r2SCAN+rVV10 run on amorphous HfO2 with 6.7 OH/nm², reaction O-H* + HfCp(OMe)3 → O-Hf(OMe)3* + CpH (HfCp(OMe)3 = (cyclopentadienyl)trimethoxohafnium), 1.19 nm² cell (remark: one patch of a glass that a learned potential made) finished: atoms-in-molecules (AIM) charge of the reacting O atom at the transition state = -1.29 e, atoms-in-molecules (AIM) charge of the reacting H atom at the transition state = 0.41 e, atoms-in-molecules (AIM) charge of the reacting Hf atom at the transition state = 2.68 e
binary-encounter-Bethe (BEB) theory on Hartree-Fock orbitals with an ωB97M-V threshold run on gaseous MoBr2(CO)4, name: dibromotetracarbonylmolybdenum (remark: not checked against measurements; Hartree-Fock's electronic state may differ from DFT's) finished: 10 eV total electron ionisation (EI) cross-section = 0.184 Å², 12 eV total electron ionisation (EI) cross-section = 1.15 Å², 15 eV total electron ionisation (EI) cross-section = 3.70 Å², 20 eV total electron ionisation (EI) cross-section = 7.65 Å², 30 eV total electron ionisation (EI) cross-section = 14.4 Å², 50 eV total electron ionisation (EI) cross-section = 20.1 Å²
B2GP-PLYP-D3(BJ)//ωB97X-D3(BJ) run on gas-phase dissociative ionization e⁻ + CrO2Me2 → CrO2Me⁺ (rearranged) + CH3 + 2 e⁻ (remark: not checked against measurements; the double hybrid and the other functionals disagree; spin-contaminated) finished: thermochemical reaction threshold ΔE(0 K) = 11.63 eV
scalar-relativistic CCSD(T) run on S + Ar system (two neutral atoms in free space), lowest electronic state found, relative to the separate atoms (remark: not checked against measurements; less sure, as one determinant describes the pair poorly) finished: interaction energy ΔE_int at 0.15 Å = 10228.1 eV, interaction energy ΔE_int at 0.2 Å = 5876.1 eV, interaction energy ΔE_int at 0.25 Å = 3718.0 eV
ωB97M-V//ωB97X-D3(BJ) run on gas-phase dissociative ionization e⁻ + SnMe(OH)3 → SnMe(OH)2 + OH⁺ + 2 e⁻ (remark: not checked against measurements) finished: thermochemical reaction threshold ΔE(0 K) = 16.89 eV
DFT (r2SCAN) run on orthorhombic OsB2 [Pmmn], r2SCAN structure, axes a < c < b finished: G/A (ballistic) across (111) = 0.470 ×10¹⁵ S/m²
DFT (r2SCAN) run on amorphous In-Ga-Zn oxide (In:Ga:Zn = 1:3:2), Zn atom (bonded to 4 O and 1 H; to 5 O without the defect; 2.07 Å from the defect) at an O vacancy holding one H (charge +1; as H on metal; the missing O was bonded to 1 Ga and 3 Zn; nearest metals Ga at 1.7 Å, Zn at 2.1 Å, Zn at 2.1 Å, Zn at 2.3 Å and Ga at 3.0 Å) (remark: such values missed their lab check; a learned potential made the glass; the sign means little, as η is near 1) finished: ⁶⁷Zn quadrupole coupling constant (C_Q) = 22.3 MHz, EFG asymmetry parameter η = 0.98
RPBE run on S substituting for Ti at the coincidence interface of C54 TiSi2(001) with Ta-terminated WC-type TaN(0001), one solute atom per 1.38 nm², matched at 7:19 surface cells, rotated by 4.2°, TaN strained by -1.2% and -1.8%, with a the shortest axis and c the longest (remark: the same calculation in r2SCAN missed its lab check; an idealized interface, with no sites tried inside the TaN; the conductor would break within itself first) finished: effect of solute on work of separation, per solute atom, Rice-Wang (positive = cohesion-enhancing, negative = embrittling), TiSi2-side fracture surface carrying the solute = -2.28 eV
B2GP-PLYP-D3(BJ)//ωB97X-D3(BJ) run on e + BCl(NH2) → NH2 + BCl+ + 2e (dissociative ionization, gas phase) (remark: not checked against measurements) finished: thermochemical reaction threshold ΔE(0 K) = 13.88 eV
ωB97M-V with measured sublimation enthalpies and rev-vdW-DF2's formation energy of the solid run on deposition of TaSi2(s) from TaF5(g) and 13/4 SiH3CH3(g), releasing 5/4 SiF4(g), 13/4 H2(g) and 13/4 CH4(g) (remark: this method missed its lab check) finished: Δ_rH(298 K) = -4.03 eV
transition-state theory on optB88-vdW//r2SCAN+rVV10 run on β-Si3N4(0001) with surface group densities of 6.0 nm⁻² (OH) and 6.0 nm⁻² (NH), tricarbonyl(trimethylenemethane)ruthenium adsorbed on a full inhibitor layer of (dimethylamino)trimethylsilane (bound by SiMe3(NMe2) + H* → SiC3H9* + C2H7N; 2.0 per nm²), 1.50 nm² cell, gas at 10 Pa (remark: not checked against measurements; the slab has a lower form; with estimated vibrations) finished: log10 of the equilibrium site occupancy (fraction of sites) by the intact molecule at 250 °C, neglecting reactions = -9.1
transition-state theory on optB88-vdW//r2SCAN+rVV10 run on clean Ru(0001), reaction C5HF6O2* + H2 → Hhfac + H* at a full inhibitor layer of hexafluoroacetylacetone (enol) (bound by Hhfac → C5HO2F6* + ½ H2; 2.5 per nm²), 1.57 nm² cell, gas at 10 Pa (remark: r2SCAN+rVV10 missed its lab check on layers' densities and losses; the adsorbed molecule has a nearly broken bond; the loss may only thin the layer; with estimated vibrations) finished: lg(r_net / s⁻¹) per site, competing pathways excluded, T = 150 °C = -7.4, lg(r_net / s⁻¹) per site, competing pathways excluded, T = 250 °C = -4.0, lg(r_net / s⁻¹) per site, competing pathways excluded, T = 350 °C = -1.8, lg(r_net / s⁻¹) per site, competing pathways excluded, T = 450 °C = -0.3
HSE06 (partly with r2SCAN force constants) + T-matrix and Boltzmann transport run on GaN, Sn substitutional on Ga, charge +1, no free-carrier scattering, 1e20 defects/cm³, averaged over directions (remark: the same calculation in r2SCAN missed its lab check on dopants that give free carriers; the defect's scattering is probably a little low) finished: relative lowering of the 300 K lattice thermal conductivity = 32 %, Δ(1/κ) at 300 K = 2.0 m K/kW
PBEsol (partly with r2SCAN force constants) + T-matrix and Boltzmann transport run on cubic BAs [F-43m, cubic], Fe substitutional on B, charge +1, no free-carrier scattering (remark: the same calculation in r2SCAN missed its lab check on dopants that give free carriers; from a small supercell, whose images affect the defect strongly) finished: critical defect density n_c for a 10% loss of lattice thermal conductivity (LTC) at 300 K = 6.3e+17 per cm³, critical defect density n_c for a 50% loss of lattice thermal conductivity (LTC) at 300 K = 7e+18 per cm³
r2SCAN ΔSCF on HSE06 geometries run on (001)Si/SiO2 structure (model no. 3), Si atom (bonded to 2 O at 1.65 to 1.66 Å and 2 Si at 2.32 to 2.35 Å; 0.7 Å from the defect's centre; 0.9 Å into the Si from the interface) at a regular Si-Si bond with added H (charge -1; 0.5 Å into the Si from the interface) in a stack (remark: atoms' shifts narrowly missed their lab check; one small model of the interface; the passivant doesn't stay bonded at the defect; the named bond stays whole, and another breaks; the frozen core made Si's shifts 12% too large in test molecules) finished: Si 2p binding energy shift with respect to the same atom without the defect = -0.37 eV
r2SCAN+rVV10 run on polar orthorhombic (Pca21) HfO2 with Y on 12.5% of the cation sites and compensating vacancies on 3.12% of the O sites, stress-free, one quasi-random Hf28Y4O62 cell finished: mean Y charge state from Bader partitioning, positive for electron loss = 2.25 e, mean Hf charge state from Bader partitioning, positive for electron loss = 2.72 e, mean O charge state from Bader partitioning, positive for electron loss = -1.37 e
r2SCAN+rVV10 run on TiO2 in the brookite structure with substitution of 3 Sn for Ti per 8 f.u., one quasi-random cell, stress-free, space group P1 (remark: not checked against measurements; the brookite cell's phonons weren't tested) finished: shortest unit-cell edge = 5.269 Å, intermediate unit-cell dimension = 5.544 Å, length of the longest cell axis = 9.348 Å, V_cell/Z = 34.13 Å^3, maximum atomic displacement from ideal positions = 0.14 Å
transition-state theory on HSE06-D3(BJ)//r2SCAN+rVV10 run on 4H-SiC(0001), with one OH on each top Si atom, etch step (*C)3Si(OH) + HF(g) + HF(g) → (*C)3SiF + HF(g) + H2O(g) (HF replacing OH, with a second HF as the proton's relay), 0.98 nm² cell (remark: r2SCAN+rVV10 missed its lab check on barriers; on the hexagonally stacked one of this polytype's two terraces) finished: log10 k (k in s⁻¹) at 25 °C, starting from the adsorbed state = -21.8, log10 k (k in s⁻¹) at 250 °C, starting from the adsorbed state = -7.6, log10 k (k in s⁻¹) at 600 °C, starting from the adsorbed state = -0.2
harmonic transition-state theory on r2SCAN+rVV10//rev-vdW-DF2 run on Langmuir–Hinshelwood step NH2* + O* → NH* + OH* on the Ni-terminated (100) face of δ-Ni2Si (lattice parameters b < a < c) (remark: the same calculation in rev-vdW-DF2 missed its lab check on barriers; a lower minimum lies just before the saddle) finished: base-10 logarithm of the per-site forward rate constant in s⁻¹ at 200 °C and unit coverages = 4.8, base-10 logarithm of the per-site forward rate constant in s⁻¹ at 300 °C and unit coverages = 6.4, base-10 logarithm of the per-site forward rate constant in s⁻¹ at 400 °C and unit coverages = 7.5
r2SCAN+rVV10 run on polar orthorhombic (Pca21) HfO2 with Sr on 3.12% of the cation sites and compensating vacancies on 1.56% of the O sites, (001) film at +1% biaxial strain, one quasi-random Hf31SrO63 cell finished: mean Sr charge state from Bader partitioning, positive for electron loss = 1.59 e, mean Hf charge state from Bader partitioning, positive for electron loss = 2.73 e, mean O charge state from Bader partitioning, positive for electron loss = -1.37 e
DFT (r2SCAN) run on amorphous In-Ga-Zn oxide (In:Ga:Zn = 4:1:1), In atom (bonded to 6 O at 2.08 to 2.44 Å), defect-free, quenched sample 4 (remark: such values missed their lab check, which had only other elements; a learned potential made the glass; the sign means little, as η is near 1) finished: quadrupole coupling constant C_Q of ¹¹⁵In = 188 MHz, EFG asymmetry parameter η = 0.96
LAK ΔSCF on r2SCAN geometries run on orthorhombic Hf0.5Zr0.5O2 between W(001) electrodes, Hf atom (bonded to 4 O at 2.03 to 2.15 Å and 2 W at 3.18 to 3.39 Å; 2.2 Å into the orthorhombic Hf0.5Zr0.5O2 from the electrode's outer plane that the polarization points towards) in a stack (remark: atoms' shifts narrowly missed their lab check; one small model of the interface; the oxide's binding energies are probably too high) finished: Hf 4f BE shift vs. HfF4(g) (solid from E_F, gas from E_vac) = -9.25 eV
DFT (r2SCAN) run on Al/Pt-terminated B20 PtAl(100) with a flat, clean surface, cut with its top layer 0.92 Å above the next (Al/Pt) layer, termination variant 1, primitive surface cell finished: surface interlayer relaxation Δd_12/d_0 (negative for contraction) = -21.3 %
a collision-limit estimate on CCSD(T)//PBE0-D3(BJ) run on gas-phase reaction Se(tBu)Cl → SeCl + tBu (remark: not checked against measurements) finished: log10(k∞,max/s⁻¹) at 200 °C = -9.3, log10(k∞,max/s⁻¹) at 300 °C = -4.4, log10(k∞,max/s⁻¹) at 400 °C = -0.9